{"formula": "In8Te3Se4S", "sg": "P3m1, #156", "xc": "r2SCAN+D3(BJ)", "a-axis lattice constant [angstrom]": 4.120, "lattice parameter c [angstrom]": 34.34}
{"formula": "InAl2C", "sg": "P63/mmc", "case": "Pb substituting for In, 1 in 8", "xc": "r2SCAN", "a-axis lattice constant [angstrom]": 3.142, "lattice parameter c [angstrom]": 13.90, "average nearest-neighbor distance at the 12-coordinate dopant site [angstrom]": 3.110, "relative change in volume per atom [%]": 0.562}
{"formula": "hcp Ru", "sg": "P63/mmc, #194", "case": "substitutional Y (YRu), 1 of 36 replaced", "xc": "PBEsol", "a-axis lattice constant [angstrom]": 2.706, "lattice parameter c [angstrom]": 4.282, "average nearest-neighbor distance at the 12-coordinate dopant site [angstrom]": 2.762, "relative change in volume per atom [%]": 1.964}
{"formula": "TiPdNiGa", "sg": "F-43m, #216", "xc": "r2SCAN", "a-axis lattice constant [angstrom]": 6.042, "density [g/cm3]": 8.514, "⟨dNN⟩ [angstrom]": 2.616, "shortest interatomic contact [angstrom]": 2.616}